| formula | symmetry | case | method | remark | equilibrium activation energy Q for diffusion via Ni vacancies in the Ni-rich limit, measured from its lowest-energy site [eV] | equilibrium activation energy for diffusion by the Al vacancy mechanism, relative to its most stable site (Ni-rich limit) [eV] | equilibrium activation energy for diffusion by the Ni vacancy mechanism, relative to its most stable site (Al-rich limit) [eV] | equilibrium activation energy Q for diffusion via Al vacancies in the Al-rich limit, measured from its lowest-energy site [eV] |
|---|---|---|---|---|---|---|---|---|
| Al3Ni2 | P-3m1 | V dissolved, rich limits from the elemental reference phases or the onset of spontaneous vacancy formation, neglecting secondary compound phases | r2SCAN | this method missed its lab check; this route is in doubt | 6.11 | 2.83 | 2.34 | 4.38 |